{"formula": "α-cristobalite SiO2(101) surface with 4.9 single silanol groups per nm²", "case": "N atom (in C10H24N3W; bonded to 2 C and W) of the adsorbed product of the step O-H* + W(NtBu)2(NMe2)2 → O-W(NtBu)2(NMe2)* + HNMe2, adsorbate coverage of 0.61 per nm²", "xc": "r2SCAN ΔSCF on r2SCAN+rVV10 geometries", "remark": "not checked against measurements; the product may have lower forms", "core-level N 1s binding-energy shift (relative to N bonded to 2 C and W in gaseous W(NtBu)2(NMe2)2) [eV]": 0.77, "initial-state part of the N 1s shift (relative to N bonded to 2 C and W in gaseous W(NtBu)2(NMe2)2) [eV]": 1.32, "final-state (screening) part of the N 1s shift (relative to N bonded to 2 C and W in gaseous W(NtBu)2(NMe2)2) [eV]": -0.55}